DFT results

Q: What does DD-r2SCAN give for an interstitial Au atom in monoclinic hafnia (spin state with total moment 1 μB for defect charge +2 and 0 μB for defect charge +1) (remark: one charge is never the lowest (negative U); other motions may carry the capture; one vibration describes it poorly; such barriers missed their lab check, and real ones can be far lower)?
A: The nonradiative electron capture barrier in the Marcus approximation, charge state +2 before capture is 0.65 eV.

Task: estimate the HISS result for interstitial As in diamond cubic Si (Fd-3m) (net spin 0 μB at charge +1 and 1 μB at charge 0) (remark: the carrier moves to other atoms on the way, and a lower barrier may exist; one vibration describes it poorly; such barriers missed their lab check, and real ones can be far lower).
Answer: nonradiative electron capture barrier in the Marcus approximation, charge state +1 before capture 0.23 eV